Simulation summary

| crystal | case | theory | remark | adsorption energy before reaction, E(adsorbed) − E(separated) [eV] | reaction energy ΔE, separated reactants → separated products [eV] | E(adsorbed products) − E(separated reactants), before desorption [eV] |
|---|---|---|---|---|---|---|
| chlorine-terminated Si(001)-2×1 surface | reaction PH3(g) + Cl* → PH2* + HCl(g) (exchange with a surface group; the two bonds swap partners) at a surface Ge atom next to Si, 2.36 nm² supercell | RPBE//r²SCAN+rVV10 | not checked against measurements | 0.06 | 0.29 | 1.34 |